DFT results

| compound | system | functional | remark | net energy of relocating that O atom into the electrode [eV] |
|---|---|---|---|---|
| (001)-oriented polar orthorhombic HfO$_{2}$ (space group Pca2_1) between short-circuited oxygen-terminated RuO$_{2}$(100) electrodes | 8 cation planes thick, rutile RuO2 strained to fit the film, abrupt single-domain model, polarization counted from cubic fluorite, polarized from bottom to top, with one O moved from the film's outermost layer into the electrode at the bottom interface, one per 79 Å², neutral cell | RPBE on r²SCAN+rVV10 geometries | the same calculation in r2SCAN+rVV10 missed its lab check; an electrode reconstructed | 3.75 |